[MACE-MPA-0 (machine-learned potential)] LN-type zinc metatitanate: volume = 10.7 A^3/atom